DFT results

LaNb2Al4 (I4/mmm) by hybrid DFT (HSE06) → electronic DOS in a window of about ±0.4 eV centered on the Fermi energy 0.577 states/eV per atom
Pt$_3$TeS$_4$Se, I$_{\mathrm{S}}$ defect (site 1 of 2) in a sheet, site fraction 1/16 by DFT (r2SCAN) → a-axis lattice constant 6.312 angstrom, thickness excluding van der Waals radii 3.453 angstrom, mean dopant–neighbour distance over the 3 closest atoms 2.818 angstrom, change in the in-plane area per atom 0.566 %
AgBi3O4Br2 (Amm2), (110) surface, 7.8 Å film by vdW-DF2 → CBM depth below vacuum 3.6 eV
Sn$_3$S$_4$Se$_2$ (R3, rhombohedral), 2D slab, 3-layer by r2SCAN+D3(BJ) → hole effective mass (harmonic mean over directions) 0.530 mₑ